Calculated properties

1. Ga3AlAsSb3 in No. 156, Sb-site Se (next to 3 Al and 1 Ga), 16.7% Se doping: DFT (PBE) lattice parameter along the a axis 4.329 Å, cell parameter along the c axis 13.79 Å, average bond length at the dopant site (4 nearest neighbors) 2.581 Å, relative variation of the volume per atom -1.746 %